r2SCAN+rVV10 predicts that monoclinic Y6Ge2SiSe3 (No. 12) has a shear elastic modulus of 47.4 GPa, an E of 117 GPa, a Poisson's ratio of 0.23, a volumetric mass density of 5.28 g cm⁻³, a bulk modulus of elasticity of 72.4 GPa and a universal anisotropy factor AU of 0.65.
r²SCAN gives orthorhombic ThSn2 (No. 63) a shear elastic modulus of 42.7 GPa, an E of 108 GPa, a Poisson's ratio of 0.26, a volumetric mass density of 9.09 g cm⁻³, a bulk modulus of elasticity of 74.1 GPa and a universal anisotropy factor AU of 0.95.
r²SCAN predicts that Ti5VPt2 (P-4m2) has a shear elastic modulus of 76.9 GPa, an E of 199 GPa, a Poisson's ratio of 0.30, a volumetric mass density of 9.09 g cm⁻³, a bulk modulus of elasticity of 162 GPa and a universal anisotropy factor AU of 0.10.
r²SCAN predicts that tetragonal Ca2CuAl4Ge2 (No. 139) has a shear elastic modulus of 43.9 GPa, an E of 109 GPa, a Poisson's ratio of 0.24, a volumetric mass density of 3.77 g cm⁻³, a bulk modulus of elasticity of 68.5 GPa and a universal anisotropy factor AU of 0.07.
r²SCAN predicts that monoclinic Ca2Ir3O8 (No. 12) has a shear elastic modulus of 43.9 GPa, an E of 119 GPa, a Poisson's ratio of 0.36, a volumetric mass density of 7.71 g cm⁻³, a bulk modulus of elasticity of 133 GPa and a universal anisotropy factor AU of 0.89.
r2SCAN+rVV10 gives monoclinic Y6As2Te3S (No. 12) a shear elastic modulus of 47.6 GPa, an E of 118 GPa, a Poisson's ratio of 0.24, a volumetric mass density of 5.84 g cm⁻³, a bulk modulus of elasticity of 76.6 GPa and a universal anisotropy factor AU of 1.1.
r²SCAN gives tetragonal La2MnZnC (No. 123) a shear elastic modulus of 41.6 GPa, an E of 104 GPa, a Poisson's ratio of 0.25, a volumetric mass density of 6.10 g cm⁻³, a bulk modulus of elasticity of 70.0 GPa and a universal anisotropy factor AU of 0.87.
r²SCAN predicts that tetragonal SrMgSn (No. 129) has a shear elastic modulus of 28.3 GPa, an E of 68.3 GPa, a Poisson's ratio of 0.21, a volumetric mass density of 4.22 g cm⁻³, a bulk modulus of elasticity of 38.7 GPa and a universal anisotropy factor AU of 0.15.
r2SCAN+rVV10 gives tetragonal BaCoSn (No. 129) a shear elastic modulus of 20.7 GPa, an E of 52.3 GPa, a Poisson's ratio of 0.26, a volumetric mass density of 6.22 g cm⁻³, a bulk modulus of elasticity of 35.9 GPa and a universal anisotropy factor AU of 1.4.
r²SCAN predicts that orthorhombic VWAsP (No. 31) has a shear elastic modulus of 107 GPa, an E of 262 GPa, a Poisson's ratio of 0.22, a volumetric mass density of 9.43 g cm⁻³, a bulk modulus of elasticity of 155 GPa and a universal anisotropy factor AU of 0.63.
r²SCAN predicts that tetragonal YbPdF4 (No. 140) has a shear elastic modulus of 36.2 GPa, an E of 97.5 GPa, a Poisson's ratio of 0.34, a volumetric mass density of 7.21 g cm⁻³, a bulk modulus of elasticity of 104 GPa and a universal anisotropy factor AU of 0.22.
r2SCAN+U gives monoclinic Ca2NbWO6 (No. 14) a shear elastic modulus of 82.8 GPa, an E of 215 GPa, a Poisson's ratio of 0.30, a volumetric mass density of 6.14 g cm⁻³, a bulk modulus of elasticity of 175 GPa and a universal anisotropy factor AU of 0.60.